Calculated properties

[hybrid DFT (HSE06)] Mo2InSn3 (space group Fmm2): density of states within about 0.2 eV of the Fermi level = 0.461 states/eV per atom
[hybrid DFT (HSE06)] RbCu2VS4 (space group Ama2), +6.75% shear strain between [100] and [010]: mean distance to the nearest neighbour = 2.356 Å, shortest distance from Rb to its first shell of neighbours = 3.461 Å